Simulation summary

180-degree domain wall on (11-20) in R3c-phase LiTaO3, 180° Y wall under +3% basal-plane biaxial strain / r2SCAN+rVV10 / mean bond distance around Li atoms in the domain interior 2.210 angstrom / mean bond distance around Ta atoms in the domain interior 1.997 angstrom / mean bond length of Li at the wall 2.230 angstrom / mean bond length of Ta at the wall 1.992 angstrom / mean bond length lav of Li at the top of the barrier to domain-wall motion 2.208 angstrom / mean bond length lav of Ta at the top of the barrier to domain-wall motion 1.992 angstrom